Simulation summary

Ta₆CrRu [No. 139] / r2SCAN meta-GGA / absorption of a small sphere in water (400 to 700 nm) 12 μm²/μm³ / absorption of a small sphere in water (700 to 1350 nm) 4.3 μm²/μm³